Calculated properties

Compound; Space group; Method; Remark; Result
SrNb₂O₆ (strontium metaniobate); P3̄1m; DFT-LDA; -; highest zone-center phonon frequency of the computed cell 744.1 cm^-1
LuTaN₂O; Fmmm; MACE-MPA-0 (machine-learned potential); -; highest zone-center phonon frequency of the computed cell 947.0 cm^-1
Cu₂ICl; P4̄m2; DFT-LDA; -; highest zone-center phonon frequency of the computed cell 238.8 cm^-1
V₁₄PdIr; Pm3̄m; HSE06 hybrid DFT; -; "highest zone-center phonon frequency of the computed cell 350.1 cm^-1; ΔH_mix relative to V₇Ir (Im3̄m) and V₇Pd (Im3̄m) -6.368 meV/atom"
Sr₆Cu₅AgZn₆; P6̄; PET-OMat-S (machine-learned potential); -; highest zone-center phonon frequency of the computed cell 159.9 cm^-1
ScAl₃Se₄Te₂; C2; HSE06 hybrid DFT; -; highest zone-center phonon frequency of the computed cell 348.1 cm^-1
ZrNbTa2SiGe; Imm2; MACE-MPA-0 (machine-learned potential); -; "highest zone-center phonon frequency of the computed cell 355.8 cm^-1; ΔH_mix relative to ZrNbTa₂Ge₂ (P4mm) and ZrNbTa₂Si₂ (P4mm) -1.200 meV/atom"
Zn2GeO4; R-3; r2SCAN meta-GGA; -; highest zone-center phonon frequency of the computed cell 797.6 cm^-1
Y6Bi2SbO6; Fmmm; MACE-MPA-0 (machine-learned potential); -; "highest zone-center phonon frequency of the computed cell 558.0 cm^-1; ΔH_mix relative to Y₂BiO₂ (I4/mmm) and Y₂SbO₂ (I4/mmm) 2.757 meV/atom"
Mg₈CuAuO₁₀; P4/m; MACE-MPA-0 (machine-learned potential); -; highest zone-center phonon frequency of the computed cell 525.5 cm^-1
Tl3SbAs2Te6; C2/m; SevenNet-l3i5 (machine-learned potential); -; "highest zone-center phonon frequency of the computed cell 138.6 cm^-1; ΔH_mix relative to TlAsTe₂ (R3̄m) and TlSbTe₂ (R3̄m) 6.628 meV/atom"
Ti₂WCo₃Al₃; Amm2; PET-OMat-S (machine-learned potential); -; highest zone-center phonon frequency of the computed cell 417.7 cm^-1
Cs2RbTcO4; I-42m; DFT (PBEsol); -; highest zone-center phonon frequency of the computed cell 784.1 cm^-1
YLuCl₃F₃; Fmm2; PET-MAD-S 1.6 (machine-learned potential); -; highest zone-center phonon frequency of the computed cell 548.2 cm^-1
Mn₂AlGa₅; C222; SevenNet-0 (machine-learned potential); -; "highest zone-center phonon frequency of the computed cell 257.3 cm^-1; ΔH_mix relative to MnAl₃ (I4/mmm) and MnGa₃ (I4/mmm) -4.759 meV/atom"
BaCa₂MgSnSiO₈; P3; rigid-ion Morse (force field); -; highest zone-center phonon frequency of the computed cell 883.8 cm^-1
TaNb₂W₆Al₃; Immm; PET-OMAD-S (machine-learned potential); doubtful: it relaxed to a cell whose proportions differ from the given one's by over 8%; "highest zone-center phonon frequency of the computed cell 333.0 cm^-1; ΔH_mix relative to TaW₂Al (Fm3̄m) and NbW₂Al (Fm3̄m) -1.617 meV/atom"
Ta₂W₄Ga₅B₃; C2; PET-OMAD-S (machine-learned potential); -; highest zone-center phonon frequency of the computed cell 835.8 cm^-1
Rb5KMo2Se8; P-42m; MACE-MPA-0 (machine-learned potential); -; highest zone-center phonon frequency of the computed cell 307.7 cm^-1
Sr₂HfZrO₆; I4/m; DFT (PBEsol); -; highest zone-center phonon frequency of the computed cell 813.1 cm^-1
Pu₄S₃OF₄; I4̄2m; DFT (PBEsol); -; highest zone-center phonon frequency of the computed cell 371.2 cm^-1
Rb2Au6SnSi; R3m; SevenNet-0 (machine-learned potential); -; highest zone-center phonon frequency of the computed cell 255.0 cm^-1
Cs₂RbNa₁₅As₆; P31m; DFT (PBEsol); -; "highest zone-center phonon frequency of the computed cell 223.6 cm^-1; ΔH_mix relative to RbNa₅As₂ (P3m1) and CsNa₅As₂ (P3m1) 1.286 meV/atom"
Hf₂TaNbCr₂N₆; C2; MACE-MPA-0 (machine-learned potential); -; "highest zone-center phonon frequency of the computed cell 560.1 cm^-1; ΔH_mix relative to HfNbCrN₃ (C2/m) and HfTaCrN₃ (C2/m) 2.075 meV/atom"
LaLu₃Al₄O₁₂; Im3̄m; MACE-MPA-0 (machine-learned potential); -; highest zone-center phonon frequency of the computed cell 813.1 cm^-1
Eu₂Ca₄Sn₃Pb₅; C2; MACE-MPA-0 (machine-learned potential); -; "highest zone-center phonon frequency of the computed cell 159.6 cm^-1; ΔH_mix relative to EuCa₂Sn₄ (Immm) and EuCa₂Pb₄ (Immm) 1.004 meV/atom"
Mg2Zn2Sn3HgTe8; C2; PET-OMAD-S (machine-learned potential); -; highest zone-center phonon frequency of the computed cell 234.6 cm^-1
Ag₂InAsSe₄; Aem2; PET-MAD-S 1.6 (machine-learned potential); -; highest zone-center phonon frequency of the computed cell 253.6 cm^-1
Mg₈SbAs₃N₂; Amm2; PET-OMAD-S (machine-learned potential); -; "highest zone-center phonon frequency of the computed cell 561.6 cm^-1; ΔH_mix relative to Mg₄Sb₂N (I4/mmm) and Mg₄As₂N (I4/mmm) 13.43 meV/atom"
W₂Co₂NiRh; C2; SevenNet-l3i5 (machine-learned potential); -; highest zone-center phonon frequency of the computed cell 221.8 cm^-1
Ag₃AuAl₂; Amm2; EAM (force field); -; "highest zone-center phonon frequency of the computed cell 233.4 cm^-1; ΔH_mix relative to Au₂Al (I4/mmm) and Ag₂Al (I4/mmm) -0.958 meV/atom"
TiV3N2; Imma; GFN1-xTB (tight binding); -; highest zone-center phonon frequency of the computed cell 534.4 cm^-1